Calculated properties

compound & system & method & remark & result \\
\hline
In-Zn-O in the amorphous phase (In:Zn at. ratio 1:2) & O atom (bonded to 2 In and 2 Zn; 2.72 Å from the defect) at an O vacancy holding one H (charge +1; as H on metal; the missing O was bonded to 2 In and 2 Zn; nearest metals Zn at 1.9 Å, In at 2.1 Å, In at 2.3 Å, Zn at 2.9 Å and Zn at 3.5 Å) & r2SCAN & not checked against measurements; a learned potential made the glass; without the cell's charged background, about 0.2 eV higher per unit of positive charge; with the core hole its sign may differ & initial-state O 1s core-level shift (CLS) from the mean O binding energy in the defect-free film 0.14 eV; O 1s BE shift (initial state only, same atom, defective minus pristine) 0.20 eV \\
In-Ga-Zn oxide (amorphous, 2:3:1 metal atomic ratio) & O atom (bonded to 2 Ga and 2 Zn; 2.65 Å from the defect) at an O vacancy holding two H (charge +2; as one H on metal and a hydroxyl; the missing O was bonded to 1 In and 2 Ga; nearest metals Ga at 2.0 Å, In at 2.0 Å, Ga at 2.5 Å, Zn at 3.5 Å and Ga at 3.5 Å) & r2SCAN & not checked against measurements; a learned potential made the glass; without the cell's charged background, about 0.2 eV higher per unit of positive charge; with the core hole its sign may differ & initial-state O 1s core-level shift (CLS) from the mean O binding energy in the defect-free film 0.14 eV; O 1s BE shift (initial state only, same atom, defective minus pristine) 0.05 eV \\
low-density a-InGaZnO$_{4}$ (ρ = 4.75 g/cm³) & O atom (neighbours Zn at 1.87 Å (which has 3 O), Zn at 1.95 Å (4 O), Ga at 2.04 Å (3 O); 2.96 Å from the defect) at an O vacancy (charge 0; the missing O was bonded to 1 In and 2 Ga; nearest metals Ga at 1.5 Å, In at 1.9 Å, Ga at 2.7 Å, Zn at 3.2 Å and Zn at 3.3 Å) & r2SCAN & not checked against measurements; a learned potential made the glass; with the core hole its sign may differ & initial-state O 1s core-level shift (CLS) from the mean O binding energy in the defect-free film 0.26 eV; O 1s BE shift (initial state only, same atom, defective minus pristine) -0.33 eV \\
In-Zn-O in the amorphous phase (In:Zn at. ratio 1:1) & O atom (bonded to 1 In and 2 Zn; 3.94 Å from the defect) at interstitial H (charge -1; as H on metal; nearest metals Zn at 1.7 Å, In at 1.9 Å, Zn at 2.5 Å, Zn at 3.2 Å and In at 3.3 Å) & r2SCAN & not checked against measurements; a learned potential made the glass; usually not the lowest form at this charge; without the cell's charged background, about 0.2 eV higher per unit of positive charge; with the core hole its sign may differ & initial-state O 1s core-level shift (CLS) from the mean O binding energy in the defect-free film -0.70 eV; O 1s BE shift (initial state only, same atom, defective minus pristine) 0.20 eV \\
In-Ga-Zn oxide (amorphous, 1:1:2 metal atomic ratio) & O atom (bonded to 1 Ga and 2 Zn; 2.67 Å from the defect) at an O vacancy holding two H (charge 0; as two H on metals; the missing O was bonded to 1 In and 3 Zn; nearest metals Zn at 1.8 Å, In at 2.1 Å, Zn at 2.1 Å, Zn at 2.6 Å and Zn at 3.5 Å) & r2SCAN & not checked against measurements; a learned potential made the glass; with the core hole its sign may differ & initial-state O 1s core-level shift (CLS) from the mean O binding energy in the defect-free film -0.43 eV; O 1s BE shift (initial state only, same atom, defective minus pristine) -0.08 eV \\
amorphous In-Ga-Zn oxide (In:Ga:Zn = 5:1:6) & O atom (neighbours In at 2.20 Å (which has 5 O), In at 2.21 Å (5 O), In at 2.30 Å (5 O), In at 2.37 Å (5 O); 2.26 Å from the defect) at an O vacancy holding one H (charge +1; as H on metal; the missing O was bonded to 4 In; nearest metals In at 1.9 Å, In at 2.3 Å, In at 2.3 Å, In at 2.4 Å and In at 3.8 Å) & r2SCAN & not checked against measurements; a learned potential made the glass; without the cell's charged background, about 0.2 eV higher per unit of positive charge; with the core hole its sign may differ & initial-state O 1s core-level shift (CLS) from the mean O binding energy in the defect-free film 0.60 eV; O 1s BE shift (initial state only, same atom, defective minus pristine) 0.57 eV \\
In-Ga-Zn oxide (amorphous, 3:1:2 metal atomic ratio) & O atom (bonded to 2 In and 2 Zn; 3.76 Å from the defect) at an O vacancy holding one H (charge -1; as H on metal; the missing O was bonded to 3 In; nearest metals In at 1.5 Å, In at 2.2 Å, Ga at 2.5 Å, In at 2.7 Å and In at 3.5 Å) & r2SCAN & not checked against measurements; a learned potential made the glass; it may ionize in a larger cell; metals trap two of the electrons, and in HSE06 such forms are almost never as stable as charge +1; includes a lasting rearrangement of the glass; without the cell's charged background, about 0.2 eV higher per unit of positive charge; with the core hole its sign may differ & initial-state O 1s core-level shift (CLS) from the mean O binding energy in the defect-free film -0.11 eV; O 1s BE shift (initial state only, same atom, defective minus pristine) 0.04 eV \\
In-Ga-Zn oxide (amorphous, 2:1:1 metal atomic ratio) & O atom (bonded to 3 In; to 4 In without the defect; 3.02 Å from the defect) at an O vacancy holding two H (charge +2; as one H on metal and a hydroxyl; the missing O was bonded to 1 In, 1 Ga and 1 Zn; nearest metals Ga at 1.8 Å, Zn at 2.1 Å, In at 2.1 Å, Ga at 3.0 Å and Zn at 3.6 Å) & r2SCAN & not checked against measurements; a learned potential made the glass; includes a lasting rearrangement of the glass; without the cell's charged background, about 0.2 eV higher per unit of positive charge; with the core hole its sign may differ & initial-state O 1s core-level shift (CLS) from the mean O binding energy in the defect-free film -0.10 eV; O 1s BE shift (initial state only, same atom, defective minus pristine) -0.09 eV \\
In-Ga-Zn oxide (amorphous, 4:2:3 metal atomic ratio) & O atom (bonded to 4 In; 3.94 Å from the defect) at an O vacancy (charge 0; the missing O was bonded to 3 In and 1 Zn; nearest metals In at 1.8 Å, Zn at 1.8 Å, In at 2.5 Å, In at 3.1 Å and Zn at 3.6 Å) & r2SCAN & not checked against measurements; a learned potential made the glass; with the core hole its sign may differ & initial-state O 1s core-level shift (CLS) from the mean O binding energy in the defect-free film 0.47 eV; O 1s BE shift (initial state only, same atom, defective minus pristine) -0.12 eV \\
In-Ga-O in the amorphous phase (In:Ga at. ratio 1:1) & O atom (bonded to 2 In and 1 Ga; to 3 In and 1 Ga without the defect; 1.78 Å from the defect) at interstitial H (charge +1; as a hydroxyl; nearest metals In at 2.7 Å, In at 2.7 Å, In at 2.7 Å, Ga at 3.0 Å and In at 3.3 Å) & r2SCAN & not checked against measurements; a learned potential made the glass; without the cell's charged background, about 0.2 eV higher per unit of positive charge; with the core hole its sign may differ & initial-state O 1s core-level shift (CLS) from the mean O binding energy in the defect-free film 0.18 eV; O 1s BE shift (initial state only, same atom, defective minus pristine) -0.09 eV \\
In-Ga-Zn oxide (amorphous, 1:1:4 metal atomic ratio) & O atom (bonded to 2 Ga and 1 Zn; 2.85 Å from the defect) at interstitial H (charge -1; as a hydroxyl; nearest metals Zn at 2.4 Å, Zn at 2.6 Å, Zn at 2.6 Å, Ga at 2.7 Å and In at 2.7 Å) & r2SCAN & not checked against measurements; a learned potential made the glass; the structure isn't a minimum in HSE06; it may ionize in a larger cell; metals trap two of the electrons, and in HSE06 such forms are almost never as stable as charge +1; without the cell's charged background, about 0.2 eV higher per unit of positive charge; with the core hole its sign may differ & initial-state O 1s core-level shift (CLS) from the mean O binding energy in the defect-free film 0.20 eV; O 1s BE shift (initial state only, same atom, defective minus pristine) 0.02 eV \\
In-Zn-O in the amorphous phase (In:Zn at. ratio 1:3) & O atom (bonded to 2 In and 2 Zn; to 2 In and 1 Zn without the defect; 2.93 Å from the defect) at interstitial H (charge -1; as H on metal; nearest metals Zn at 1.7 Å, In at 1.9 Å, Zn at 2.6 Å, Zn at 2.8 Å and Zn at 3.2 Å) & r2SCAN & not checked against measurements; a learned potential made the glass; usually not the lowest form at this charge; without the cell's charged background, about 0.2 eV higher per unit of positive charge; with the core hole its sign may differ & initial-state O 1s core-level shift (CLS) from the mean O binding energy in the defect-free film -0.34 eV; O 1s BE shift (initial state only, same atom, defective minus pristine) -0.11 eV \\
amorphous In-Ga oxide (In:Ga = 3:1) & O atom (bonded to 2 In and 1 Ga; 3.38 Å from the defect) at interstitial H (charge -1; as H on metal; nearest metals In at 1.7 Å, Ga at 2.3 Å, In at 3.0 Å, Ga at 3.2 Å and Ga at 3.2 Å) & r2SCAN & not checked against measurements; a learned potential made the glass; the structure isn't a minimum in HSE06; usually not the lowest form at this charge; includes a lasting rearrangement of the glass; without the cell's charged background, about 0.2 eV higher per unit of positive charge; with the core hole its sign may differ & initial-state O 1s core-level shift (CLS) from the mean O binding energy in the defect-free film -0.21 eV; O 1s BE shift (initial state only, same atom, defective minus pristine) 0.09 eV \\
In-Ga-Zn oxide (amorphous, 5:1:3 metal atomic ratio) & O atom (bonded to 4 In; to 3 In and 1 Zn without the defect; 2.59 Å from the defect) at an O vacancy holding two H (charge 0; as two H on metals; the missing O was bonded to 3 In and 1 Zn; nearest metals In at 2.0 Å, In at 2.5 Å, Zn at 2.5 Å, In at 2.7 Å and In at 2.8 Å) & r2SCAN & not checked against measurements; a learned potential made the glass; includes a lasting rearrangement of the glass; with the core hole its sign may differ & initial-state O 1s core-level shift (CLS) from the mean O binding energy in the defect-free film 0.03 eV; O 1s BE shift (initial state only, same atom, defective minus pristine) -0.16 eV \\
In-Ga-Zn oxide (amorphous, 3:2:1 metal atomic ratio) & O atom (bonded to 2 In and 1 Ga; 3.80 Å from the defect) at interstitial H (charge -1; as a hydroxyl; nearest metals Zn at 2.5 Å, Ga at 2.5 Å, In at 2.7 Å, In at 2.8 Å and Ga at 3.0 Å) & r2SCAN & not checked against measurements; a learned potential made the glass; metals trap two of the electrons, and in HSE06 such forms are almost never as stable as charge +1; without the cell's charged background, about 0.2 eV higher per unit of positive charge; with the core hole its sign may differ & initial-state O 1s core-level shift (CLS) from the mean O binding energy in the defect-free film -0.17 eV; O 1s BE shift (initial state only, same atom, defective minus pristine) 0.11 eV \\
Ga-Zn-O in the amorphous phase (Ga:Zn at. ratio 1:1) & O atom (neighbours Ga at 1.82 Å (which has 4 O), Ga at 1.94 Å (3 O), Ga at 1.96 Å (5 O); 2.8 Å from the defect) at an O vacancy (charge 0; the missing O was bonded to 3 Ga; nearest metals Ga at 1.5 Å, Ga at 1.7 Å, Ga at 2.7 Å, Zn at 3.1 Å and Zn at 3.2 Å) & r2SCAN & not checked against measurements; a learned potential made the glass; with the core hole its sign may differ & initial-state O 1s core-level shift (CLS) from the mean O binding energy in the defect-free film 0.11 eV; O 1s BE shift (initial state only, same atom, defective minus pristine) -0.55 eV \\
In-Ga-Zn oxide (amorphous, 4:1:1 metal atomic ratio) & O atom (bonded to 3 In and 1 Ga; 2.53 Å from the defect) at interstitial H (charge -1; as a hydroxyl; nearest metals Ga at 2.5 Å, In at 2.6 Å, In at 2.7 Å, Ga at 2.8 Å and In at 3.1 Å) & r2SCAN & not checked against measurements; a learned potential made the glass; metals trap two of the electrons, and in HSE06 such forms are almost never as stable as charge +1; includes a lasting rearrangement of the glass; without the cell's charged background, about 0.2 eV higher per unit of positive charge; with the core hole its sign may differ & initial-state O 1s core-level shift (CLS) from the mean O binding energy in the defect-free film -0.10 eV; O 1s BE shift (initial state only, same atom, defective minus pristine) 0.01 eV \\
In-Ga-Zn oxide (amorphous, 2:1:2 metal atomic ratio) & O atom (bonded to 2 In and 1 Ga; to 2 In, 1 Ga and 1 Zn without the defect; 2.23 Å from the defect) at an O vacancy holding two H (charge 0; as two H on metals; the missing O was bonded to 2 In, 1 Ga and 1 Zn; nearest metals Zn at 1.9 Å, In at 2.2 Å, Ga at 2.3 Å, In at 2.6 Å and Zn at 3.1 Å) & r2SCAN & not checked against measurements; a learned potential made the glass; includes a lasting rearrangement of the glass; with the core hole its sign may differ & initial-state O 1s core-level shift (CLS) from the mean O binding energy in the defect-free film 0.03 eV; O 1s BE shift (initial state only, same atom, defective minus pristine) 0.34 eV \\
In-Ga-Zn oxide (amorphous, 3:1:1 metal atomic ratio) & O atom (bonded to 4 In; 3.14 Å from the defect) at an O vacancy holding two H (charge +2; as one H on metal and a hydroxyl; the missing O was bonded to 3 In; nearest metals In at 1.8 Å, In at 2.5 Å, In at 2.7 Å, Zn at 3.3 Å and In at 3.5 Å) & r2SCAN & not checked against measurements; a learned potential made the glass; without the cell's charged background, about 0.2 eV higher per unit of positive charge; with the core hole its sign may differ & initial-state O 1s core-level shift (CLS) from the mean O binding energy in the defect-free film -0.13 eV; O 1s BE shift (initial state only, same atom, defective minus pristine) -0.14 eV \\
amorphous In-Ga-Zn oxide (In:Ga:Zn = 1:2:1) & O atom (bonded to 2 In and 2 Zn; 3.56 Å from the defect) at an O vacancy holding one H (charge +1; as H on metal; the missing O was bonded to 1 In, 1 Ga and 1 Zn; nearest metals Ga at 1.7 Å, Zn at 1.9 Å, In at 2.9 Å, Zn at 3.5 Å and Ga at 3.5 Å) & r2SCAN & not checked against measurements; a learned potential made the glass; includes a lasting rearrangement of the glass; without the cell's charged background, about 0.2 eV higher per unit of positive charge; with the core hole its sign may differ & initial-state O 1s core-level shift (CLS) from the mean O binding energy in the defect-free film 0.07 eV; O 1s BE shift (initial state only, same atom, defective minus pristine) 0.01 eV \\
amorphous In-Ga-Zn oxide (In:Ga:Zn = 2:2:1) & O atom (bonded to 1 In and 2 Ga; 2.16 Å from the defect) at interstitial H (charge -1; as a hydroxyl; nearest metals Ga at 2.4 Å, In at 2.6 Å, In at 2.7 Å, In at 3.2 Å and In at 3.2 Å) & r2SCAN & not checked against measurements; a learned potential made the glass; metals trap two of the electrons, and in HSE06 such forms are almost never as stable as charge +1; includes a lasting rearrangement of the glass; without the cell's charged background, about 0.2 eV higher per unit of positive charge; with the core hole its sign may differ & initial-state O 1s core-level shift (CLS) from the mean O binding energy in the defect-free film -0.15 eV; O 1s BE shift (initial state only, same atom, defective minus pristine) -0.23 eV \\
amorphous Ga$_{2}$O$_{3}$ (a-Ga$_{2}$O$_{3}$) & O atom (bonded to 4 Ga; 3.25 Å from the defect) at interstitial H (charge -1; as a hydroxyl; nearest metals Ga at 2.3 Å, Ga at 2.5 Å, Ga at 2.6 Å, Ga at 2.9 Å and Ga at 3.2 Å) & r2SCAN & not checked against measurements; a learned potential made the glass; metals trap two of the electrons, and in HSE06 such forms are almost never as stable as charge +1; includes a lasting rearrangement of the glass; without the cell's charged background, about 0.2 eV higher per unit of positive charge; with the core hole its sign may differ & initial-state O 1s core-level shift (CLS) from the mean O binding energy in the defect-free film 0.00 eV; O 1s BE shift (initial state only, same atom, defective minus pristine) -0.30 eV \\
HfO$_{2}$/SiO$_{2}$ (Al-doped) on Si(001) & model's only O atom bonded to two Si and one Hf in the amorphous SiO2 on the channel's lower face in a stack & PBEsol on HSE06 geometries & atoms' shifts narrowly missed their lab check; one small model of the interface; includes this model's interface dipole & initial-state O 1s binding-energy shift (relative to the mean line inside the amorphous SiO2 on the channel's upper face) 1.03 eV \\
amorphous In$_{2}$O$_{3}$ (a-In$_{2}$O$_{3}$) & O atom (bonded to 3 In; 2.85 Å from the defect) at interstitial H (charge -1; as a hydroxyl; nearest metals In at 2.3 Å, In at 2.6 Å, In at 2.7 Å, In at 2.8 Å and In at 3.0 Å) & r2SCAN & not checked against measurements; a learned potential made the glass; it may ionize in a larger cell; metals trap two of the electrons, and in HSE06 such forms are almost never as stable as charge +1; includes a lasting rearrangement of the glass; without the cell's charged background, about 0.2 eV higher per unit of positive charge; with the core hole its sign may differ & initial-state O 1s core-level shift (CLS) from the mean O binding energy in the defect-free film -0.59 eV; O 1s BE shift (initial state only, same atom, defective minus pristine) -0.09 eV \\